Calculated properties

Crystal  System  Functional  Remark  Segregation energy from the film's middle (negative if favorable) [eV per Nd]
free-standing (001) slab of polar orthorhombic (Pca21) HfO2 with 6 cation layers  c polar, 52 Å² 1×2 cell, 2 × (OH⁻ on the P+ surface, H⁺ on the P− surface), 2 Nd replacing Hf in the outermost cation layer at P−, 1 oxygen vacancy per cell  r²SCAN on r²SCAN+rVV10 geometries  the same calculation in r2SCAN+rVV10 missed its lab check; the doped film is only metastable with the dopants in the middle  -0.668